First-principles data

wurtz-stannite MnCu$_{2}$SiSe$_{4}$, $\mathrm{Ga_{Si}}$, 1/4 substitution by PBEsol+DMFT => max. long-lived d moment (PM state) 4.792 μB, largest unscreened (instantaneous) d-shell local moment 4.814 μB
SnHf$_{3}$N$_{2}$ (P6$_{3}$/mmc), $\mathrm{v_{N}}^{0}$, 36-atom supercell, elemental reference states by r²SCAN (remark: doubtful) => defect formation enthalpy ΔH$_{f}$ 3.6 eV
Co$_{2}$Rh$_{2}$Ru (P3m1), $\mathrm{Au_{Co}}$ (next to 9 Co and 3 Rh), 25% Au substitution by AM05 => DOS within ~0.4 eV of E$_{F}$ 1.255 states/eV per atom, spin polarization around the Fermi energy -9.48 %, net spin magnetization integrated over the cell 4.793 μB, maximum atom-resolved spin moment 1.719 μB
Pb$_{5}$SnSeTe$_{3}$S$_{2}$ (Pm) by r²SCAN => enthalpy of formation -0.5 eV atom⁻¹
Ti2WMoTe8 (P-6m2), neutral V_Mo defect, 48-atom supercell by HSEsol => DOS within ~0.4 eV of E$_{F}$ 0.276 states/eV per atom
Pt4Pd5Ge4 (I4/m), (101) surface, 7.4 Å film by GGA-PBEsol => surface energy σ 1.3 J m⁻²
Hg2ZnO3 (Cmc21), (100) surface, 5.3 Å film by r²SCAN => electron affinity 3.6 eV
WVTaSi$_{6}$ (Fmm2) by r2SCAN+SOC => DOS within ~0.2 eV of E$_{F}$ 0.282 states/eV per atom
PtZr$_{5}$ (Cmmm) by GGA-PBEsol => volume 21 Å3/atom
TiSn2Se6 (C2/m) by rev-vdW-DF2 => DOS within ~0.2 eV of E$_{F}$ 0.341 states/eV per atom
(001)-oriented CdNaSbS$_{3}$ surface (C2/c), 16.5 Å thin film by r²SCAN => electron affinity 2.8 eV
ZnInAsTe (R3m), Bi substituting for Te, 1 in 7 by r²SCAN => cell length a 4.324 Å, lattice parameter c 21.25 Å, avg. dopant–NN distance (4 neighbors) 2.713 Å, volume change per atom 0.312 %
WSnS4, Al substituting for Sn in a sheet, 1 in 6 by r²SCAN (remark: doubtful: the cells may differ in a second way, such as a distortion that only some of them made, so their differences needn't come from the stated change) => ΔE$_{sub}$ -1.6 eV
GaAgV$_{2}$ (P2$_{1}$/m) by r²SCAN => ρ 7.868 g cm⁻³, nearest-neighbor distance averaged over all atoms 2.567 Å, cell length a 4.266 Å, b-axis lattice constant 3.123 Å, lattice parameter c 8.885 Å, lattice angle β of the conventional cell 94.81 °
SnMgK$_{2}$Te$_{4}$ (I-42m), $\mathrm{v_{K}}^{0}$, 32-atom simulation cell by HSE (remark: doubtful) => net spin magnetization integrated over the cell 1 μB
AlCu$_{2}$PtSc$_{4}$ (R-3m) by HSE => DOS within ~0.4 eV of E$_{F}$ 0.511 states/eV per atom